Simulation summary

## reactant complex of the gas-phase protolysis MoCp2Cl2 + HI → MoCp2ClI + HCl, S = 0
ωB97X-D3(BJ) results
d(H–Cl) for the bond formed by the reaction: 2.06 angstrom
H-Cl MBO (bond formed on reaction): 0.14

## amorphous mixed oxide of indium, gallium and zinc in the atomic proportions 4:1:1, In atom (bonded to 5 O; 3.59 Å from the defect) at an O vacancy with one H 2.9 Å away (charge -1; as H on metal; the missing O was bonded to 3 In and 1 Zn; the metals nearest to the vacant site are In at 1.9 Å, In at 2.1 Å, Zn at 2.2 Å, In at 2.2 Å and In at 3.6 Å)
HSE06 on r2SCAN geometries results
remark: such values missed their lab check, which had only other elements; a learned potential made the glass; it may ionize in a larger cell; metals trap two of the electrons, and in HSE06 such forms are almost never as stable as charge +1
¹¹⁵In quadrupolar coupling constant C_Q: 95 MHz